r²SCAN run on ZnSiSe₃ [No. 148] (remark: doubtful) finished: orientationally averaged effective hole mass (harmonic average) = 0.369 m0
PET-MAD-S 1.6 (machine-learned potential) run on ordered RbIn₂I₀.₅Cl₀.₅Br₂ [No. 65] finished: maximum zone-centre vibrational frequency of the computational cell = 137.3 cm-1